Calculations on interstitial H in amorphous InGaZnO₄ (cooling rate of 270 × 10¹² K/s) (net charge +1, hydroxide with In–O = 2.15 and 2.42 Å, Zn–O = 2.30 Å, shortest noncovalent H···O distance 2.05 Å) with r2SCAN (remark: a learned potential made the glass; this method's wavenumbers just missed their lab check) yield an O-H stretching vibration wavenumber without anharmonic correction of 3606 cm^-1, an O–H distance of 0.973 Å and a Bader charge of H of 0.60 e.
Calculations on interstitial H in amorphous In-Ga-Zn oxide (In:Ga:Zn = 3:2:1) (charge -1, as a hydroxyl whose O is bonded to Ga at 1.92 Å, In at 2.13 Å, with the next O 1.93 Å from H) with r2SCAN (remark: a learned potential made the glass; this method's wavenumbers just missed their lab check) yield an O-H stretching vibration wavenumber without anharmonic correction of 3586 cm^-1, an O–H distance of 0.971 Å and a Bader charge of H of 0.58 e.
Calculations on interstitial H in a non-crystalline In-Ga-Zn mixed oxide (In:Ga:Zn = 2:3:1 by moles of metal) (q = -1, O–H group with O–Zn = 2.18 Å, O–In = 2.20, 2.28 Å, H···O = 1.66 Å to the next O) with r2SCAN (remark: a learned potential made the glass; this method's wavenumbers just missed their lab check) yield an O-H stretching vibration wavenumber without anharmonic correction of 3026 cm^-1, an O–H distance of 1.001 Å and a Bader charge of H of 0.60 e.
With r2SCAN, we obtain for interstitial H in a non-crystalline In-Ga-Zn mixed oxide (In:Ga:Zn = 3:1:1 by moles of metal) (+1 charge state, OH with O bonded to In×3 (2.28/2.30/2.31 Å), d(H···O) = 2.17 Å to the next O) (remark: a learned potential made the glass; this method's wavenumbers just missed their lab check) an O-H stretching vibration wavenumber without anharmonic correction of 3532 cm^-1, an O–H distance of 0.977 Å and a Bader charge of H of 0.58 e.